Simulation summary

transition-state theory on rev-vdW-DF2//r²SCAN+rVV10 run on amorphous Si3N4 with 4.3 NH2 and 4.3 NH per nm², reaction RuO4 → RuO4* (in which the surface's Si-N bond parts) at a full inhibitor layer of benzotriazole (bound by benzotriazole + NH2* → C6H4N3* + NH3; 3.4 per nm²), less one molecule per cell,, 1.16 nm² cell, gas at 10 Pa (remark: not checked against measurements; from a constrained structure, not a true saddle; its edge-sharing tetrahedra may be unusually reactive; one patch of a glass that a learned potential made; the slab has a lower form; with estimated vibrations) finished: log10 of the rate constant from the adsorbed state in s⁻¹ at 250 °C = -31.1
ωB97M(2)//PBE0-D3(BJ) run on gas-phase reaction La(OMe)3 + H2O → La(OH)(OMe)2 + MeOH (remark: not checked against measurements) finished: molar enthalpy of reaction, Δ_rH_m, at 298 K = 5.7 kJ/mol
HSE06+D3(BJ)//r²SCAN+rVV10 run on Pt_4 cluster on 1L-WSe₂, lowest form found, unreacted with the surface (remark: the same calculation in r2SCAN+rVV10 missed its lab check) finished: −E_form per atom of the adsorbed cluster, relative to isolated adatoms (positive = stable) = 0.88 eV, average binding energy per atom of the supported cluster, free-atom reference (positive = bound) = 3.57 eV, energy to split into supported clusters of 2 and 2 atoms = 2.97 eV
ωB97M-V//ωB97X-D3(BJ) run on gas-phase dissociative electron attachment e⁻ + SiF3(OSiMe3) → SiF3 + OSiMe3⁻ (remark: not checked against measurements) finished: thermochemical threshold E_th(0 K) = 3.41 eV
harmonic transition-state theory on optB88-vdW//rev-vdW-DF2 run on the reaction SiHI* → SiI* + H* on Ni/Si-terminated NiSi(111) (remark: the same calculation in rev-vdW-DF2 missed its lab check on barriers; the saddle has no imaginary mode on a rigid slab) finished: log10(k_1/s⁻¹), forward step, T = 200 °C = 6.9, log10(k_1/s⁻¹), forward step, T = 300 °C = 7.9, log10(k_1/s⁻¹), forward step, T = 400 °C = 8.6, log10(k_rev/s⁻¹) at 300 °C, per site at unit coverages = 1.5
RPBE//rev-vdW-DF2 run on CH₃CN on the Co/Si-terminated (100) surface of CoSi (remark: the same calculation in rev-vdW-DF2 missed its lab check) finished: adsorption energy, with more negative values meaning stronger binding = -0.58 eV, E_f [CH₄(g)/NH₃(g)/H₂(g) reference] = 2.91 eV
optB88-vdW//r²SCAN+rVV10 run on amorphous SiO₂ with a methylated surface, used as a model of SiOCH, having 2.8 Si-CH₃ and 1.4 OH per square nanometer, tricarbonyl(trimethylenemethane)ruthenium adsorbed on a full inhibitor layer of butyltrihydroxysilane (bound by Si(nBu)(OH)3 → SiC4H11O3* + H*; 2.8 per nm²), 1.45 nm² cell (remark: not checked against measurements; one patch of a glass that a learned potential made; the slab may have a lower form) finished: energy change on adsorption of the intact molecule (negative if bound) = -0.82 eV
ωB97M-V//ωB97X-D3(BJ) run on polar dissociation of an isolated Ir(SiH₃)(CO)₂ molecule to Ir(CO)₂⁻ and SiH₃⁺ by electron impact (remark: not checked against measurements) finished: thermochemical threshold E_th(0 K) = 9.05 eV
rev-vdW-DF2 run on layer of H adatoms on the (100) surface of TiN with mixed N-Ti termination, 1.07 nm² cell finished: surface work function at 9.3 adsorbates/nm² = 5.23 eV, mean net charge per adsorbate from Bader analysis, coverage 9.3 per nm² = -0.11 e, surface work function at 11.2 adsorbates/nm² = 4.92 eV, mean net charge per adsorbate from Bader analysis, coverage 11.2 per nm² = -0.03 e
r²SCAN+rVV10 run on slab model of the monoclinic HfO₂ (-111) surface (P21/c, free-standing, 6 cation layers), 2×1 cell, bare, doped with 1 Si for Hf per 87 Å² cell, dopants in the outermost cation layer (remark: this method missed its lab check) finished: Si segregation energy relative to the slab centre (negative if favourable) = -1.294 eV per Si
DFT (r2SCAN) run on yttrium and scandium co-doped monoclinic Hf₀.₅Zr₀.₅O₂ (P21/c) on 3.12% and 3.12% of cation sites respectively, with 1.56% of O sites vacant for charge compensation, stress-free, one quasi-random Hf15Zr15YScO63 cell (remark: not checked against measurements) finished: ⟨ε_∞⟩ = 4.64
DFT (r2SCAN) run on rhombohedral As₂BaCu₄ (R-3m, no. 166), r2SCAN structure finished: G/A (ballistic) across (0001) = 0.183 ×10¹⁵ S/m², G/A (ballistic) across (10-10) = 0.244 ×10¹⁵ S/m², G/A (ballistic) across (11-20) = 0.241 ×10¹⁵ S/m², G/A (ballistic) across (10-11) = 0.245 ×10¹⁵ S/m²
transition-state theory on r²SCAN+rVV10 run on clean (0001) surface of ruthenium, reaction TiCl4 → TiCl3* + Cl* at a full inhibitor layer of acetylacetone (enol) (bound by Hacac → C5H7O2* + ½ H2; 2.5 per nm²), 1.57 nm² cell, gas at 10 Pa (remark: not checked against measurements; from a constrained structure, not a true saddle; other bonds change too; the inhibitors move aside, over an unknown barrier; the product can fall back, so it assumes a further step that takes 1 s; the top may be a constrained point on the way into the layer; with estimated vibrations) finished: log10(r_net / s⁻¹) per site at 150 °C, competing reactions neglected = 1.6, log10(r_net / s⁻¹) per site at 250 °C, competing reactions neglected = -1.1, log10(r_net / s⁻¹) per site at 350 °C, competing reactions neglected = -3.0
DD-RSH-CAM run on GaN, interstitial H (Hᵢ) (remark: this method missed its lab check) finished: highest thermodynamically stable charge state = 1 e, lowest stable net charge = -1 e
r²SCAN+rVV10 run on RuCpEt(CO)2 adsorbed on diamond(100)-(2×1), with one H on each dimer atom, coverage 0.99 per nm², intact finished: Bader charge on the adsorbate (net, positive for electron loss) = -0.02 e, change in vacuum level on adsorption = 0.12 eV
optB88-vdW//rev-vdW-DF2 run on Al(N(CH₃)₂)2Cl adsorbed on a (110)-oriented, aluminum-terminated Al₃Ta substrate (remark: the same calculation in rev-vdW-DF2 missed its lab check) finished: adsorption energy, with more negative values meaning stronger binding = -3.13 eV, formation energy E_f with respect to solid aluminum and gaseous CH₄, NH₃, HCl and H₂ = -1.27 eV
rev-vdW-DF2 run on H-elimination step cyclo[CCH₂CH₂CHCHCHCH₂CH]* → cyclo[CCCH₂CH₂CHCHCHCH₂]* + H* on an Rh(211) slab finished: r(C···H) of the scissile bond in the transition structure = 1.50 Å, magnitude of the imaginary frequency at the transition state in the rigid-slab approximation = 690 cm^-1, net charge on the adsorbate at the saddle point (Bader partitioning) = -0.36 e, zero-point energy contribution to the forward activation barrier = -0.12 eV
hybrid DFT (HSE06) run on ZrO₂ in the tetragonal P42/nmc structure with Pb replacing 9.38% of the cations, charge-balanced by vacancies on 4.69% of the O sites, stress-free, one quasi-random Zr29Pb3O61 cell (remark: not checked against measurements; the tetragonal cell is distorted, and is tetragonal only on average) finished: shortest cell edge in the pseudocubic setting = 5.129 Å, intermediate pseudocubic lattice parameter = 5.131 Å, pseudocubic long-axis length = 5.201 Å
LAK with a full core hole on r²SCAN geometries run on amorphous InGaZnO4, O atom (neighbours Ga at 1.85 Å (which has 4 O), Ga at 1.89 Å (4 O), Zn at 1.93 Å (4 O); 3.27 Å from the defect) at an O vacancy (charge +2; the missing O was bonded to 2 In and 1 Zn; nearest metals In at 2.2 Å, Ga at 2.4 Å, Zn at 2.7 Å, Ga at 3.0 Å and In at 3.0 Å), 1 eV broadening, energy scale calibrated to ZnO's measured peak (remark: such values missed their lab check; a learned potential made the glass) finished: O K-edge onset energy (σ = 0.25 Mb) = 532.83 eV, E_centroid (O K-edge XAS, 528–548 eV) = 538.57 eV, photon energy hν of the single maximum in the O K-edge photoabsorption cross-section = 535.4 eV
DFT-LDA run on Ge/Ti co-doped tetragonal Hf₀.₅Zr₀.₅O₂ (P42/nmc) with 3.12% Ge and 3.12% Ti on the cation sites, stress-free, one quasi-random Hf15Zr15GeTiO64 cell (remark: not checked against measurements) finished: shortest cell edge in the pseudocubic setting = 5.007 Å, intermediate pseudocubic lattice parameter = 5.014 Å, pseudocubic long-axis length = 5.101 Å
hybrid DFT (HSE06) run on monoclinic ZrO2 (P21/c), Ag on Zr's site, in its lowest form at each charge (remark: not checked against measurements) finished: E(2-/-) - E_VBM = 2.07 eV, dε(-1/-2)/dP, referenced to the VBM = 20 meV/GPa, pressure coefficient of E_C − ε(-1/-2) = -23 meV/GPa
ωB97M-V/SMD//B3LYP-D4 run on aqueous cleavage of the Si-Si bond of Si(BH3⁻)(SiH3)(OH)-SiH3 (a cluster model of silicon with boron) by water, 3 further explicit waters, in pure water, direct path with no adduct (remark: this method missed its lab check; in ωB97M-V/SMD it lies below a neighboring minimum, so is no barrier from that side) finished: ΔG(separated reactants → TS2) at 25 °C with 2 H transfers in TS2 = 85.1 kJ/mol
hybrid DFT (HSE06) run on V_O–N complex near the a-Al₂O₃/a-InGaZnO₄ interface, 0.6 Å into the amorphous Al2O3 from interface 1 (remark: one site in one model; a lower structure may be missing; not checked against measurements) finished: binding energy of N relative to a free N atom (positive if bound), Fermi level at the CBM of amorphous InGaZnO₄ = 3.72 eV
LAK + Landauer transport run on Σ83 (119)[1-10] symmetric tilt grain boundary in fcc Cu (remark: the same calculation in r2SCAN missed its lab check; may depend on the cell's size) finished: specific resistance (resistance × area) = 0.112 fΩ m², mean electron reflectance = 11.2 %, conductance per area from the Landauer formula = 0.9925 ×10¹⁵ S/m²